Calculated properties

Task: estimate the ωB97M-V//r²SCAN+rVV10 with a CCSD(T) cluster correction result for the etch step (*CH2)(*O)2SiF + H2O(g) → (*O)2SiF(OH) + *CH3 (H2O breaking the Si-C back bond; CH2 in place of one of the site's O neighbours) on SiO2(101) (α-cristobalite) with a surface hydroxyl density of 4.9 nm⁻² in the form of single silanols (1.63 nm² cell) (remark: r2SCAN+rVV10 missed its lab check on barriers).
Answer: activation energy from the adsorbed state 2.68 eV, E_TS relative to the separated reactants 2.16 eV and E_b,rev 2.24 eV

Task: estimate the rev-vdW-DF2//r²SCAN+rVV10 result for the etch step (*Si)GeH2F → *SiH + GeHF(g) (GeHF leaving) on mono-H-terminated Si(111), one H per top-layer Si (1.15 nm² cell) (remark: r2SCAN+rVV10 missed its lab check on barriers; a higher saddle may lie on the way; other bonds change too; the products lie above the transition state; the saddle covers only a later part of the step).
Answer: forward activation energy 0.93 eV and overall barrier including desorption (largest rise from any state to a later one) 1.33 eV